First-principles data

When ZnMn4Fe2O7 (C2/m) is calculated with r2SCAN+U, the formation energy is -1.76 eV/atom.

We ran r2SCAN+U+rVV10 on Cr4 F12 Na3 (R-3) and found that its calculated band gap is 1.08 eV.

We ran r2SCAN+D4 on SBr4 (P-43m) and found that its formation energy is -0.02 eV/atom.

We ran vdW-DF-cx on B1 Cl1 O3 Si1 (P-1) and found that its magnetic moment is 0.00 μB/atom.

When N2 Sc1 Y1 (R-3m) is calculated with DFT-PBE, the shear modulus is 130 GPa and the Young's modulus is 313 GPa.

When Be2 H7 La1 (P21/m) is calculated with hybrid DFT (HSE06), the calculated band gap is 3.09 eV.

When Cs1 Cu1 H2 (Immm) is calculated with DFT (r2SCAN), the energy above competing phases is -44 meV/atom.

We ran DFT (r2SCAN) on As4 Ba2 Co1 Mn3 (P42/nnm) and found that its formation energy is -0.85 eV/atom.